According to DFT-HSE06, the (010) surface of GdTaO4 [P2/c] (ending in 2 O over Gd, from the bulk band edges) has an ionization potential (IP) of 8.51 eV. At the r2SCAN+rVV10 level, CoMnTe2 [P-4m2] shows a computed E_g (1L) of 0.00 eV. At the r2SCAN with HSE06 band edges level, N on the O site in Ca2MgO3 [P-3m1] (Wyckoff position 2d (1/3, 2/3, 0.85)) shows an acceptor ionization energy (-/0) of 2.49 eV and a (-/0) acceptor level below the conduction band of 3.24 eV. According to r2SCAN+rVV10 with HSE06 band edges, In on the Cd site in CsCdBr3 [P6_3/mmc] (under the most favorable growth conditions for the defect) (remark: further charges may be stable) has a defect formation energy E^f for a mid-gap Fermi level of 0.00 eV. At the r2SCAN with HSE06 band edges level, Er on the Ge site in GeNb2O6 [Cc] (under the most favorable growth conditions for the defect) (remark: further charges may be stable) shows a defect formation energy ΔH_D,q (q = +1, E_F = E_V) of -0.78 eV. According to DFT-HSE06, the Th self-interstitial in Th2O(PO4)2 [Cmce] has a (2+/4+) transition level above the valence band of 3.27 eV, a (2+/4+) transition level below the conduction band of 3.68 eV, a (+/2+) double donor level above the valence band of 5.36 eV and a (+/2+) double donor level below the conduction band of 1.59 eV. According to DFT-r2SCAN, a pair made of Ga on the Zr site and Ta on the Zr site in monoclinic ZrO2 has an acceptor ionization energy (-/0) of 4.08 eV. At the DFT-r2SCAN level, the (0001) surface plane of Ba3Ru2IrO9 [R-3m] (3 O termination above Ba) shows a vacuum work function of 3.75 eV.